First-principles data

Calculations on Al₃NiY₂ (P6₃/mmc) with r2SCAN yield a ρλ product along the least favorable axis of 18.2 ×10⁻¹⁶ Ω m².
Calculations on NiPrO₃ (R3̄c) with r²SCAN+U yield a ρλ product along the least favorable axis of 35.2 ×10⁻¹⁶ Ω m² and a current spin polarization of 100 %.
With r2SCAN, we obtain for PdZrSb (Pnma) a ρλ product along the least favorable axis of 39.5 ×10⁻¹⁶ Ω m².
Calculations on PdNi (Pmma) with r2SCAN yield a ρλ product along the least favorable axis of 11.4 ×10⁻¹⁶ Ω m² and a current spin polarization of 48 %.
Calculations on AlPtSr (P4/nmm) with r2SCAN yield a ρλ product along the least favorable axis of 42.8 ×10⁻¹⁶ Ω m².
With r2SCAN, we obtain for Al₆Cu₅Rh (Cmmm) a ρλ product along the least favorable axis of 19.7 ×10⁻¹⁶ Ω m².
Calculations on CuAg2In2 (C2/c) with r2SCAN yield a ρλ product along the least favorable axis of 20.0 ×10⁻¹⁶ Ω m².
Calculations on ZnMg₃Ba₄ (P4/mmm) with r2SCAN yield a ρλ product along the least favorable axis of 25.0 ×10⁻¹⁶ Ω m².
With r2SCAN, we obtain for Sn₃TaTi₁₂ (Pmmm) a ρλ product along the least favorable axis of 32.7 ×10⁻¹⁶ Ω m² and a current spin polarization of 27 %.
With r2SCAN, we obtain for Pd3Cu4Ag (I4/mmm) a ρλ product along the least favorable axis of 14.1 ×10⁻¹⁶ Ω m².
Calculations on MnP-type RhAs with r2SCAN yield a ρλ product along the least favorable axis of 30.5 ×10⁻¹⁶ Ω m².
With r2SCAN, we obtain for Ir₂Rh₃Ni₄ (C2/m) a ρλ product along the least favorable axis of 9.44 ×10⁻¹⁶ Ω m² and a current spin polarization of -4 %.
With r2SCAN, we obtain for Mg14GaSb (Amm2) a ρλ product along the least favorable axis of 18.0 ×10⁻¹⁶ Ω m².
With r2SCAN, we obtain for AuSrBaGeSi₂ (Fmmm) a ρλ product along the least favorable axis of 193 ×10⁻¹⁶ Ω m².
Calculations on ZnAu₄Mg₂La (R3̄m) with r2SCAN yield a ρλ product along the least favorable axis of 22.9 ×10⁻¹⁶ Ω m².
Calculations on ScIrGa2 (P21/m) with r2SCAN yield a ρλ product along the least favorable axis of 13.4 ×10⁻¹⁶ Ω m².